First-principles data

At the DFT-PBEsol level, Mg3Pt2Ag in P4/mmm (remark: without LO-TO splitting) shows an ω_max(Γ) of 318 1/cm.

According to DFT-PBEsol, Cd6SSe2Te3 in Pm has a G_VRH of 14.87 GPa, a modulus of elasticity (Hill average) of 40.34 GPa, a Poisson's ratio νH in the Hill approximation of 0.357, a polycrystalline longitudinal sound velocity of 3.425 km s⁻¹ and a transverse wave speed cT in a polycrystalline solid of 1.617 km s⁻¹.

According to MVS, Ag2InAlS2Se2 in C2 has a theoretical smallest valence-to-conduction band gap at the same k-point of 1.965 eV.

According to DFT-PBEsol, Cu2CdSnSeTe3 in Cm (uniaxially strained by +1.5% along [010]) has a DOS near EF (about ±0.2 eV) of 0.057 states/eV per atom, an E(ε) − E(0) of 1.099 meV/atom and a uniaxial stress σ (positive in tension) of 0.852 GPa.

According to DFT-HSE06, V3Fe in Pm-3n has an enthalpy of formation of 0.2 eV atom⁻¹.

At the PET-MAD-S 1.6 (machine-learned potential) level, SrAuIn2Ge in I4mm shows a lowest optical-branch frequency at the BZ center (negative for an imaginary mode) of 55.06 1/cm.

According to DFT-r2SCAN, InAl4AsPSb3 in Cm has an enthalpy of formation of -0.4 eV atom⁻¹.

At the DFT-HSE06 level, Mo3PtSe8 in R-3 shows an enthalpy of formation of -0.3 eV atom⁻¹.

According to r2SCAN+rVV10, Ti4S3Se3Te2 in P3m1 (remark: without LO-TO splitting) has an ω_max(Γ) of 359 1/cm.

At the HSE06+D3(BJ) level, Hf2SnS2Se4 in P3m1 (uniaxially strained by +1% along [11-20]) shows a cell volume per atom of 23 Å3/atom.

According to DFT-r2SCAN, LiNiP in P4/nmm has an enthalpy of formation of -0.7 eV atom⁻¹.

According to DFT-PBEsol, Mg3LaAl8 in P3m1 has a DOS near EF (about ±0.4 eV) of 0.418 states/eV per atom, a G_VRH of 33.89 GPa, a modulus of elasticity (Hill average) of 86.70 GPa, a C11 of 107.0 GPa, a C12 of 42.11 GPa and a C13 of 42.03 GPa.